Crystal	System	Functional	Remark	E_th (thermochemical, 0 K) [eV]
gas-phase ion-pair formation e⁻ + AlMe2(SiMe3) → AlMe2⁺ + SiMe3⁻ + e⁻	-	ωB97M-V//ωB97X-D3(BJ)	not checked against measurements	8.10
dissociative ionization of gaseous HfF3(OH) by electron impact to give HfF3 + OH⁺ + 2 e⁻	-	r2SCAN-D4//ωB97X-D3(BJ)	not checked against measurements	18.65
gas-phase ion-pair formation e⁻ + Htriaz → (CH3)2CHNNNH⁻ + iPr⁺ + e⁻	parent molecule: 1,3-diisopropyltriazene	B2GP-PLYP-D3(BJ)//ωB97X-D3(BJ)	not checked against measurements	8.66
GaCl2⁻ + H2O⁺ ion-pair channel of gas-phase GaCl2(OH2) under electron impact	-	CCSD(T)//ωB97X-D3(BJ)	not checked against measurements	10.02
process IrH(g) + e⁻ → Ir⁺(g) + H(g) + 2e⁻	-	B2GP-PLYP-D3(BJ)//ωB97X-D3(BJ)	not checked against measurements; includes a large, rough spin-orbit shift; a ground state's spin is unsure	11.76
gas-phase dissociative electron attachment e⁻ + LaEtCl2 → LaCl2 + C2H5⁻	-	CCSD(T)//ωB97X-D3(BJ)	not checked against measurements	2.96
polar dissociation of an isolated TiF(OH) molecule to TiF⁺ and OH⁻ by electron impact	-	B2GP-PLYP-D3(BJ)//ωB97X-D3(BJ)	not checked against measurements	10.46
gas-phase dissociative electron attachment e⁻ + HNEtMe → C2H5 + NHMe⁻	parent molecule: ethylmethylamine	ωB97M-V//ωB97X-D3(BJ)	not checked against measurements	3.05
gas-phase electron-impact dissociative ionization GeClI2 + e⁻ → I⁺ + GeClI + 2e⁻	-	r2SCAN-D4//ωB97X-D3(BJ)	not checked against measurements	11.51
dissociative (e,2e) reaction of gas-phase RuH2F leading to atomic F and rearranged RuH2⁺	-	PBE0-D3(BJ)//ωB97X-D3(BJ)	not checked against measurements; a species has a lower, rearranged form	11.51
gas-phase electron-impact dissociative ionization SiH2FCl + e⁻ → H⁺ + SiHFCl + 2e⁻	-	r2SCAN-D4//ωB97X-D3(BJ)	not checked against measurements	17.38
dissociative ionization of gas-phase ZrOI2 by electron impact to give ZrI2⁺ + O + 2e⁻	-	B2GP-PLYP-D3(BJ)//ωB97X-D3(BJ)	not checked against measurements	14.67
dissociative ionization of gaseous TeCl(SH) by electron impact to give TeCl + SH⁺ + 2 e⁻	-	B2GP-PLYP-D3(BJ)//ωB97X-D3(BJ)	not checked against measurements	12.47
fragmentation of gaseous SiF(NCO) into SiF and NCO⁻ upon electron capture	-	r2SCAN-D4//ωB97X-D3(BJ)	not checked against measurements	1.48
gas-phase dissociative electron attachment e⁻ + SiMe3(nPr) → SiMe2(nPr)⁻ + CH3	-	ωB97M-V//ωB97X-D3(BJ)	not checked against measurements	3.02
gas-phase ion-pair formation e⁻ + SiMe3(CF3) → SiMe3⁺ + CF3⁻ + e⁻	-	PBE0-D3(BJ)//ωB97X-D3(BJ)	not checked against measurements	8.51
gas-phase dissociative electron attachment e⁻ + PMe2(NCO) → PMe2 + NCO⁻	-	B2GP-PLYP-D3(BJ)//ωB97X-D3(BJ)	not checked against measurements	0.36
gas-phase formation of the bare As⁺ ion via e⁻ + As(SiH3) → As⁺ + SiH3 + 2e⁻	-	CCSD(T)//ωB97X-D3(BJ)	not checked against measurements; an atom's spin-orbit lowering may be too small	12.10
electron-impact ion-pair formation from gas-phase COS giving CO⁺ and S⁻	-	PBE0-D3(BJ)//ωB97X-D3(BJ)	not checked against measurements	15.40
gas-phase ion-pair formation e⁻ + disilazane → SiH3NHSiH2⁺ + H⁻ + e⁻	-	r2SCAN-D4//ωB97X-D3(BJ)	not checked against measurements	9.76
gas-phase dissociative electron attachment e⁻ + SnEt2Cl2 → SnEt2Cl⁻ + Cl	-	B2GP-PLYP-D3(BJ)//ωB97X-D3(BJ)	not checked against measurements	1.75
gas-phase electron-impact dissociative ionization NbOCl3 + e⁻ → O⁺ + NbCl3 + 2e⁻	-	B2GP-PLYP-D3(BJ)//ωB97X-D3(BJ)	not checked against measurements	21.41
dissociative ionization of gas-phase CHF3 by electron impact to give CHF2⁺ + F + 2e⁻	-	PBE0-D3(BJ)//ωB97X-D3(BJ)	-	14.07
ionizing electron–NbCl5(OH2) collision in the gas phase that yields the NbCl5 cation, a neutral H2O fragment and 2 free electrons	-	PBE0-D3(BJ)//ωB97X-D3(BJ)	not checked against measurements	10.63